Computed values

- triclinic Rb2SnTe3 in P-1, triclinic: r²SCAN+rVV10 shifted to the HSE06 gap refractive index at long wavelengths 2.37, electronic permittivity 5.63, refractive index at 589 nm 3.15, birefringence at long wavelengths 0.159, birefringence at 589 nm 0.922, onset of direct absorption at 1 per μm 2.06 eV
- monoclinic Au4CuMg in C2/m, monoclinic: DFT (r2SCAN) mean Bader charge (Mg) 1.65 e, mean Bader charge (Cu) 0.32 e, mean Bader charge (Au) -0.49 e
- monoclinic lanthanum orthotantalate in P2/c, monoclinic: DFT (r2SCAN) electron mass (at 33° from c) 1.2 m_e, electron mass (along b) 2.3 m_e, electron mass (at 33° from the normal to the bc plane) 2.7 m_e
- La2Pd17 in R-3m: DFT (r2SCAN) absorption of a small sphere in water (400 to 700 nm) 16 μm²/μm³, absorption of a small sphere in water (700 to 1350 nm) 4.6 μm²/μm³
- monoclinic AuCsS2Se in C2/c, monoclinic: r²SCAN+rVV10 volume 29.0 Å³ per atom
- hexagonal Sb5ScU3 in P63/mcm, hexagonal: r²SCAN+rVV10 mean interband ε2 from 800 to 2500 nm 24
- tetragonal AsCuPd5 in P4/mmm, tetragonal: DFT (r2SCAN) mean Bader basin volume (Pd) 16.2 Å³, mean Bader basin volume (Cu) 11.7 Å³, mean Bader basin volume (As) 13.8 Å³
- monoclinic Ba8PdPt4 in Cm, monoclinic: DFT (r2SCAN) resistivity times mean free path along worst axis 69.8 ×10⁻¹⁶ Ω m²